an O vacancy in amorphous In-La oxide (In:La = 5:1) (mean over 7 sites with 3 In + 1 La around the O site) was studied in HSE06 (remark: a learned potential made the glass; not checked against measurements), where its lowest single-hop barrier (charge +2, the vacancy moves) equals 0.27 eV. H_O (one H on an O site) in amorphous In-Sn-Zn oxide with In:Sn:Zn = 1:1:1 (site mean) was studied in r2SCAN (remark: a learned potential made the glass; not checked against measurements; in r2SCAN it would probably ionise first at some sites), where its lowest single-hop barrier (charge +1, from H on metal to a hydroxyl) equals 1.15 eV and its lowest single-hop barrier (charge +1, H moves among the metals) equals 2.01 eV. O interstitial defect in amorphous InGaZnO₄ (site mean) was studied in r2SCAN (remark: a learned potential made the glass; not checked against measurements; it may sooner change its charge at most sites; a lower hop is often missed), where its lowest single-hop barrier (charge 0, the O-O bond passes to another pair of O) equals 0.93 eV. Within HSE06, a-InGaZnO (In:Ga:Zn = 3:2:1) with one O atom replaced by F (site mean) (remark: a learned potential made the glass; not checked against measurements; a lower hop is often missed; one hop doesn't show how mobile it is) is found to have a lowest single-hop barrier (charge +1, F moves to another place) of 1.49 eV. H_i in a-In-Si-Zn-O (In:Si:Zn = 3:1:2) (site mean) was studied in DD-PBE0 (remark: a learned potential made the glass; not checked against measurements), where its lowest single-hop barrier (charge +1, the proton moves to another O) equals 0.72 eV. Within HSE06, F on O's site in amorphous In-Ga-Zn oxide (In:Ga:Zn = 4:2:3) (mean over sites) (remark: a learned potential made the glass; not checked against measurements; a lower hop is often missed; one hop doesn't show how mobile it is) is found to have a lowest single-hop barrier (charge +1, F moves to another place) of 1.66 eV. Cl_i in a-In-Ga-Zn-O (In:Ga:Zn = 4:1:1) (site mean) was studied in HSE06 (remark: a learned potential made the glass; not checked against measurements; a lower hop is often missed; one hop doesn't show how mobile it is), where its lowest single-hop barrier (charge -1, Cl moves to another place) equals 1.64 eV. Within DD-PBE0, an O vacancy in amorphous In-Sn-Zn oxide (In:Sn:Zn = 3:1:2) (mean over sites) (remark: a learned potential made the glass; not checked against measurements; only 6 of 24 sites gave a value; in r2SCAN it would probably ionise first at most sites; a larger cell would probably lower r2SCAN's barrier at most sites) is found to have a lowest single-hop barrier (charge 0, the vacancy moves) of 1.67 eV. Within r2SCAN, interstitial H in amorphous In-Ti oxide (In:Ti = 5:1) (mean over sites) (remark: a learned potential made the glass; not checked against measurements) is found to have a lowest single-hop barrier (charge +1, the proton moves to another O) of 0.70 eV.